Simulation summary

Experimentally, SnS2 (CdI2 type (C6), P-3m1) has a smallest direct gap of 2.88 eV (direct transition, optical absorption).
Q: What does hybrid DFT (HSE06) give for 4H-SnS<sub>2</sub> (P6<sub>3</sub>mc, #186)?
A: The theoretical smallest direct gap is 2.39 eV.

Q: What does hybrid DFT (HSE06) give for SrSnAs2 (I4/mcm)?
A: The theoretical smallest direct gap is 1.04 eV.